Simulation summary

According to PBEsol, Cd2BeS2Se [P3m1] (remark: without LO-TO splitting) has a highest zone-center phonon of 595 cm-1.

At the revPBE+D3 level, GaSBr [Pmmn] (-1.2% uniaxial strain along [010]) shows an energy relative to the unstrained cell of 0.661 meV/atom and a uniaxial stress, positive in tension of -0.748 GPa.